Calculated properties

* (112̄0)-oriented InScN₂ surface (R3̄m, No. 166), 8.2 Å thick: HSE06 calculated band gap 0.91 eV
* CdZnSSe (P3m1), (11-20) surface, 4.1 Å film: PBE surface energy 0.17 J/m²
* RuBr₃ (P6₃/mcm, No. 193), I_{Br} defect, substituted fraction x = 1/18: rev-vdW-DF2 (remark: doubtful) density of states within about 0.4 eV of the Fermi level 0.635 states/eV per atom
* Mn₂CaSi₄O₁₂ (C2, No. 5), V_{O} (q = 0) defect (site 3 of 6), 38-atom host supercell: r2SCAN density of states within about 0.4 eV of the Fermi level 0.047 states/eV per atom, spin polarisation near the Fermi level 100 %, net spin moment of the cell 16 μB, largest spin moment on one atom 3.764 μB
* Bi4S5Te (C2/m): PBE (remark: doubtful: it includes the strain energy of another functional's geometry) energy of formation -0.27 eV per atom
* Mg₆SeSTe₄ (C2/m, No. 12): PET-MAD-S 1.6 (machine-learned potential) shear modulus (Hill average) 35.40 GPa, Young's modulus (Hill average) 86.48 GPa, highest zone-centre vibration of the computed cell 303.8 cm⁻¹, Poisson's ratio (Hill average) 0.222, longitudinal speed of sound in a polycrystal 4.716 km/s, transverse speed of sound in a polycrystal 2.821 km/s
* (100)-oriented Al₅Ag surface (C2/m, No. 12), 21.2 Å thick: PBEsol (remark: doubtful) density of states within about 0.2 eV of the Fermi level 0.381 states/eV per atom
* tetragonal TiPbO₃, Hᵢ (q = 0) defect, 30-atom host supercell: PBEsol largest shift of a host atom 0.216 Å
* MnFe2 (Cmmm), (010) surface, 6.0 Å film: PBE (remark: doubtful) mean distance to the nearest neighbour 2.423 Å, distance between the film's outermost nuclei 4.052 Å, shortest distance between two atoms 2.405 Å
* (101)-oriented Co₂B surface (I4/mcm, No. 140), 6.4 Å thick: PBEsol net moment 0.73 μB per atom
* Al₃CuNi (P3m1, No. 156), Co_{Ni} defect, with 25% cobalt: PBE lattice constant a 4.100 Å, lattice constant c 4.932 Å, mean distance from the doped site to its 11 nearest neighbours 2.550 Å, change in volume per atom -0.220 %
* SnZrS₂Se₂ (P3m1, No. 156), N_{S} defect (next to 3 Sn), substituted fraction x = 1/8: PBE+D3(BJ) lattice constant a 3.681 Å, lattice constant c 11.77 Å, mean distance from the doped site to its 3 nearest neighbours 2.178 Å, change in volume per atom -3.175 %
* Sn₂Co (I4/mcm, No. 140), V_{Sn} (q = 0) defect, 24-atom host supercell, Sn-rich regime: PET-OMat-S (machine-learned potential) defect formation energy 1.15 eV
* Al₂In₃P₃As₂ (Cm, No. 8): PBEsol lattice constant a 7.087 Å, lattice constant b 4.092 Å, lattice constant c 16.94 Å
* PdAuSn8 (C222): PBEsol elastic Debye temperature 188.3 K
* CrOBr, 2D slab: rev-vdW-DF2 largest spin moment on one atom 2.869 μB
* InSc₃N₄ (Pmmm, No. 47), V_{N} (q = 0) defect (site 1 of 3), relative to the pure elements, supercell of 32 atoms: PBE defect formation energy 3.71 eV
* Sn₂S₃Se (Pmn2₁, No. 31), 2D slab, 1-layer: PBE+D3(BJ) (remark: doubtful) electron affinity 5.14 eV
* (010)-oriented FeCrTe₂ surface (Imm2, No. 44), 5.7 Å thick: PBE surface energy 0.68 J/m²
* Ni₂MnSi, film, in (110) orientation,, ~8 Å thick, outermost Mn replaced by Fe: LDA calculated band gap 0.00 eV
* Th₃YP₈ (Pm, No. 6): PET-OMat-S (machine-learned potential) energy of formation -1.06 eV per atom
* WS₂, V_{W} (q = 0) defect in a sheet, 36-atom host supercell: PBE ionization potential 5.63 eV
* Zr₂TiHfO₈ (P1, No. 1): PBE energy of mixing from HfZrO4 and TiZrO4 in the P21 structure -5.785 meV/atom
* (100)-oriented SnPbSTe surface (Pmmn, No. 59), 8.7 Å thick: HSE06 calculated band gap 0.98 eV